Computed values

## Rb₂NbO₂F₃ [Pnma, #62]
r2SCAN shifted to the HSE06 gap results
energy at which direct absorption first reaches 1 per micrometre: 4.70 eV
theoretical energy difference ΔE (absorption onset minus band gap): 0.00 eV
energy at which direct absorption first reaches 10 per micrometre: 5.02 eV
α_direct at λ = 589 nm: 0.00 per μm
maximum theoretical PV efficiency for a 0.5-micrometer-thick absorber (direct absorption only): 0.0 %